formula	space group	theory	direct absorption onset at α = 1 μm⁻¹ [eV]	calculated absorption onset relative to the band gap [eV]	direct absorption onset at α = 10 μm⁻¹ [eV]	direct optical absorption coefficient α at λ = 589 nm [per μm]	ideal solar cell efficiency η (thickness L = 0.5 μm, direct absorption) [%]
Mn2TlCsCl6	C2/c, monoclinic	r2SCAN+U+rVV10 shifted to the HSE06 gap	4.99	0.11	5.24	0.00	0.0
TeF4	P212121, orthorhombic	r2SCAN+rVV10 shifted to the HSE06 gap	5.88	0.01	6.08	0.00	0.0
Al2SrS4	Fddd, orthorhombic	r2SCAN shifted to the HSE06 gap	5.11	0.30	5.64	0.00	0.0
BaH6F8	P-62c, hexagonal	r2SCAN shifted to the HSE06 gap	10.34	0.23	10.96	0.00	0.0